{"compound": "NaCl-type americium monoantimonide", "system": "(100) slab, outermost layer AmSb, subsurface AmSb", "method": "r2SCAN+rVV10", "work function φ [eV]": 4.21}